Calculated properties

Calculations on the Mg–N complex (Mg_Al–N_O) in alpha-Al2O3 (defect charge +2, C1 point symmetry) with r²SCAN yield a mean N–O distance (defect N to 2 O neighbours) of 1.495 angstrom, a defect bond length d_Mg-O (shortest) of 1.869 angstrom and a total spin magnetic moment of 0 μ_B. With r²SCAN on r²SCAN+rVV10 geometries, we obtain for a Cl atom (bonded to 4 Cu of the surface; one of 2 alike) of reacted Cl2 (split into 2 × Cl (on Cu)) on adsorbate-free Cu(100) (surface coverage 0.99 nm⁻²) (remark: other products may be lower) a Bader effective charge of chlorine in the ground state of -0.57 e, a final-state partial charge on Cl from Bader analysis, including the charge of the core hole of -0.05 e and an adsorbate Bader electron gain in the core-hole state (overstates charge transfer) of 0.51. Calculations on a C atom (in C3H9Si; bonded to 3 H and Si; one of 3 alike) of reacted SiMe3Cl (split into C3H9Si (on O) and Cl (with no bond to the surface)) on non-crystalline Ta2O5 carrying 4.7 OH per nm² of surface (surface coverage 0.79 nm⁻²) with r²SCAN ΔSCF on r²SCAN+rVV10 geometries (remark: its lab check passed, but had no case like this; one small patch, and a learned potential made the glass; the surface is metastable, as it has a lower form; other products may be lower) yield a C 1s BE (vs. E_vac of the adsorbate-free surface, one-point calibration to experiment) of 288.20 eV. Calculations on a surface Hf atom (bonded to 6 O, and to F of the adsorbate; 1.0 Å below the adsorbate-free surface's top heavy atom) beside reacted SiF4 (split into F3Si (on Hf and O) and F (on Hf)) on bare m-HfO2(001) surface (surface coverage 0.95 nm⁻²) with HSE06 ΔSCF on r²SCAN+rVV10 geometries (remark: its lab check passed, but had no case like this; the surface is metastable, as it has a lower form; other products may be lower; less sure for a transition metal in a compound) yield a Hf 4f7/2 core-level shift with respect to the substrate line of -0.01 eV. With LAK with a full core hole on r²SCAN geometries, we obtain for an O atom (neighbours Ga at 1.91 Å (which has 3 O), Zn at 2.11 Å (4 O), In at 2.12 Å (5 O), In at 2.31 Å (6 O); 2.36 Å from the defect) at an O vacancy (charge 0; the missing O was bonded to 1 In, 1 Ga and 1 Zn; nearest metals Ga at 1.4 Å, In at 1.8 Å, Zn at 2.4 Å, Zn at 3.2 Å and Zn at 3.3 Å) in amorphous 1:1:2 indium-gallium-zinc oxide (remark: such values missed their lab check; a learned potential made the glass) an O K-edge onset energy relative to that of the same atom in the defect-free cell of -0.10 eV and a change in oxygen K-edge X-ray absorption centroid energy from that of the same atom without the defect of 0.10 eV. With HISS, we obtain for an As vacancy–O complex in the interface region of Al2O3 on the As-terminated (001) surface of GaAs (0.7 Å beneath the top (001) surface of GaAs, As-terminated, in contact with Al2O3, interface 1) (remark: one site in one model; a metastable level in HSE06; the same calculation in HSE06 missed its lab check) a defect transition level (0/-1) above E_V of GaAs of 0.47 eV. With HSE06 on r²SCAN geometries, we obtain for an O atom (bonded to 2 Ga and 1 Zn; 3.05 Å from the defect) at interstitial H (charge -1; as a hydroxyl; nearest metals Ga at 2.3 Å, Zn at 2.4 Å, Ga at 2.6 Å, Ga at 3.1 Å and Zn at 3.2 Å) in amorphous Ga-Zn oxide (Ga:Zn = 5:1) (remark: such values missed their lab check; a learned potential made the glass; metals trap two of the electrons) a C_Q(¹⁷O) of 4.80 MHz. With DD-PBE0 on HSE06 geometries, we obtain for the F–Ti complex (F_O–Ti_Hf) in ordered Hf0.5Zr0.5O2 (Pc, monoclinic) (polar orthorhombic phase, Hf and Zr in alternate (001) planes, charge 0, spin 1/2, on the O site with 2 Hf and 1 Zr at a mean 2.11 Å, about C1 symmetry, nucleus: O with 1 Ti at 2.10 Å, 1 Hf at 2.11 Å and 2 Zr at 2.14 to 2.24 Å, 2.1 Å from the atom with the most spin) a ¹⁷O A_iso of 1.63 MHz, an anisotropic ¹⁷O hyperfine coupling constant b (A∥ = a + 2b) of -3.10 MHz, a ¹⁷O C_Q of -0.65 MHz and a Voronoi spin population of the atom of 0.021 electrons.